Q: What does rMS-RPBEl give for tetragonal ScBi2O4Br (P4/mmm)?
A: The me* is 0.25 m_e.

Task: estimate the DFT (r2SCAN) result for trigonal InGa2Al3P6 (P3m1) (remark: doubtful).
Answer: me* 0.21 m_e

Task: estimate the PBEsol+D3(BJ) result for Al2SnI6 (R3).
Answer: me* 0.68 m_e

Task: estimate the hybrid DFT (HSE06) result for rhombohedral In7P3As4 (R3m).
Answer: me* 0.04 m_e

Q: What does LDA (VWN) give for NaGeP (P3m1)?
A: The me* is 0.24 m_e.

Q: What does MS2 give for rhombohedral TlAlPAs (R3m)?
A: The me* is 0.05 m_e.

Q: What does optB88-vdW give for tetragonal K2Ca2BiAs (P4mm)?
A: The me* is 0.19 m_e.

Task: estimate the r2SCAN+D3(BJ) result for rhombohedral Si3H12GaN (R3m).
Answer: me* 1.15 m_e

Task: estimate the DFT-PBEsol result for tetragonal LaBiO2Te (I4mm).
Answer: me* 0.17 m_e

Task: estimate the DFT (r2SCAN) result for tetragonal K5RbOTe2 (I4mm).
Answer: me* 0.33 m_e

Task: estimate the MS-PBEl result for In3Ga2Al2P7 (R3m).
Answer: me* 0.21 m_e

Task: estimate the TASK result for rhombohedral Ti2PtNiGe2 (R3m).
Answer: me* 2.79 m_e

Q: What does mBEEF give for orthorhombic Cu2CdSiS2Se2 (Fmm2)?
A: The me* is 0.19 m_e.

Q: What does DFT-PBEsol give for tetragonal CsNaO (P4/nmm)?
A: The me* is 0.32 m_e.

Q: What does DFT-PBEsol give for rhombohedral Cd2Mg5O7 (R3m)?
A: The me* is 0.31 m_e.

Q: What does TASK give for orthorhombic MgSiPAs (I2_12_12_1)?
A: The me* is 0.34 m_e.